DFT results

According to HSE, C-for-N substitution at the TiN(111)/GaN(10-10) interface (3.03×10¹⁴ per cm²) (remark: a lone dopant may differ; an idealized interface; the same calculation in r2SCAN failed its lab check on Si and Ge) has a shift of the electron barrier (doped less clean) of 0.22 eV.
At the r²SCAN level, H as an interstitial at the interface of TiSi(010) on Si(110) (1.59×10¹⁴ per cm²) (remark: an idealized interface; this method failed its lab check) shows a shift of the electron barrier (doped less clean) of 0.06 eV.
According to r²SCAN, substitutional Bi on the Si site at the C49-TiSi2(131)/Si(111) interface (0.65×10¹⁴ per cm²) (remark: an idealized interface; this method failed its lab check) has a shift of the electron barrier (doped less clean) of -0.07 eV.
At the HSE level, interfacial Sb occupying the N site at the Pt(001)/GaN(0001) contact (1.42×10¹⁴ per cm²) (remark: a nearly equal site gives another shift; carriers limit the shift; a coarse k-mesh; a lone dopant may differ; an idealized interface; the same calculation in r2SCAN failed its lab check on Si and Ge) shows a shift of the electron barrier (doped less clean) of -1.07 eV.
According to HSE, Pd(001)/GaAs(001) interface with In on the Ga site (1.56×10¹⁴ per cm²) (remark: a coarse k-mesh; an idealized interface; the same calculation in r2SCAN failed its lab check on Si and Ge) has a shift of the electron barrier (doped less clean) of 0.02 eV.
At the HSE level, Ge in place of Ga at the interface of Pd(001) on GaN(0001) (1.42×10¹⁴ per cm²) (remark: a coarse k-mesh; a lone dopant may differ; an idealized interface; the same calculation in r2SCAN failed its lab check on Si and Ge) shows a shift of the electron barrier (doped less clean) of -0.10 eV.
According to r²SCAN, Ti3SiC2(0001)/4H-SiC(0001) interface with interstitial hydrogen (3.05×10¹⁴ per cm²) (remark: a nearly equal site gives another shift; an idealized interface; this method failed its lab check on Si and Ge) has a shift of the electron barrier (doped less clean) of -0.25 eV.
According to HSE, Sc substituting for Ti at the Ti5Si3(10-11)/Si(001) interface (1.69×10¹⁴ per cm²) (remark: an idealized interface; the same calculation in r2SCAN failed its lab check) has a shift of the electron barrier (doped less clean) of -0.03 eV.